Relaxed structures from a DFT study of Pt(MeCp)Me3 adsorbed on bare monoclinic ZrO2(-111)

They can include metastable forms and reference structures, such as a clean host or a free molecule. Learned potentials proposed many of the starting structures, and made any amorphous part.

A slab (C9H16O72PtZr36), relaxed in r2SCAN+rVV10 with the first 36 atoms held:
134
Lattice="11.9703 0 0 -4.9808 11.1149 0 0 0 30" pbc="T T F"
O 8.003 3.232 5
O 2.352 6.937 5
O -3.298 10.642 5
O 10.682 0.442 5.446
O 5.032 4.147 5.446
O -0.619 7.852 5.446
O 4.436 0.532 5.537
O -1.214 4.237 5.537
O 5.106 7.942 5.537
O 8.232 0.659 5.926
Zr 9.528 2.347 5.899
O 2.582 4.364 5.926
Zr 3.877 6.052 5.899
O -3.069 8.069 5.926
Zr -1.773 9.757 5.899
O 1.8 2.027 6.142
O 8.12 5.732 6.142
O 2.47 9.437 6.142
Zr 3.832 2.599 6.155
Zr -1.819 6.304 6.155
Zr 4.501 10.009 6.155
Zr 6.307 0.128 6.431
Zr 0.589 0.353 6.428
Zr 0.657 3.833 6.431
Zr 6.909 4.058 6.428
Zr 6.976 7.538 6.431
Zr 1.258 7.763 6.428
O 5.876 2.143 6.948
O 0.226 5.848 6.948
O 6.546 9.553 6.948
O -0.562 2.257 7.149
O 5.758 5.962 7.149
O 0.108 9.667 7.149
O 8.593 3.098 7.498
O 2.943 6.803 7.498
O -2.708 10.508 7.498
O 3.773 2.959 8.138
O -1.875 6.66 8.136
O 4.445 10.361 8.137
O 6.694 0.214 8.509
O 1.045 3.921 8.513
O 7.36 7.626 8.511
O 0.242 0.302 8.736
O 6.56 4.011 8.738
O 0.911 7.71 8.739
Zr 5.541 2.07 9.044
Zr 6.211 9.477 9.048
Zr -0.104 5.772 9.051
O 4.251 0.471 9.196
O -1.396 4.176 9.204
O 4.918 7.881 9.215
Zr -0.277 2.289 9.288
Zr 6.041 6 9.301
Zr 0.391 9.699 9.286
Zr 8.617 3.612 9.516
Zr 2.965 7.302 9.524
Zr -2.681 11.019 9.518
O 9.738 1.722 9.596
O 4.089 5.426 9.608
O -1.559 9.131 9.608
Zr 8.451 0.132 9.749
Zr 2.793 3.835 9.765
Zr -2.854 7.535 9.752
O 1.78 1.89 10.072
O 8.097 5.599 10.07
O 2.451 9.296 10.07
O 7.297 1.985 10.291
O 1.648 5.686 10.312
O -4.003 9.39 10.298
O 4.56 2.937 10.66
O -1.1 6.639 10.654
O 5.242 10.361 10.662
O -0.262 2.776 11.313
O 6.07 6.51 11.326
O 0.425 10.226 11.304
O 8.912 3.642 11.653
O 3.251 7.352 11.688
O -2.391 11.051 11.659
O 8.116 0.059 11.842
O 2.444 3.749 11.864
O -3.183 7.462 11.856
Zr 2.115 9.247 12.345
Zr 1.439 1.839 12.377
Zr 7.691 2.064 12.372
Zr 7.753 5.547 12.381
Zr 2.049 5.769 12.419
Zr -3.613 9.474 12.378
Zr 4.523 3.292 12.634
Zr -1.143 7.003 12.631
O 0.87 7.582 12.6
Zr 5.187 10.722 12.641
O 0.232 0.167 12.676
O 6.556 3.863 12.664
O 5.775 1.522 12.899
Zr -1.185 3.553 12.901
O 0.098 5.238 12.856
Zr 5.133 7.253 12.946
O 6.437 8.947 12.908
Zr -0.507 10.953 12.909
O 3.989 5.308 13.161
O 9.555 1.663 13.279
O -1.745 9.072 13.278
O 3.987 9.202 13.339
O 3.313 1.743 13.369
O -2.339 5.454 13.368
O 0.35 2.681 13.814
O 6.678 6.369 13.825
O 1.015 10.043 13.805
H 2.041 8.166 15.014
H 0.914 5.712 15.282
C 2.553 7.257 15.303
H 2.686 3.043 15.365
C 1.948 5.97 15.464
C 3.918 7.154 15.694
H 4.628 7.97 15.735
C 2.943 5.074 15.994
C 4.142 5.806 16.136
C 2.738 3.628 16.287
H 5.089 5.406 16.466
H 1.793 3.461 16.807
H 3.549 3.235 16.902
H 0.476 8.337 17.547
Pt 2.571 6.791 17.587
H 1.907 9.283 18.029
C 1.367 8.347 18.177
H 0.539 5.51 18.604
H 4.53 8.005 18.79
H 2.069 4.703 19.049
C 1.557 5.663 18.964
C 3.769 7.319 19.166
H 1.07 8.261 19.221
H 4.245 6.422 19.564
H 1.525 6.141 19.942
H 3.203 7.809 19.956
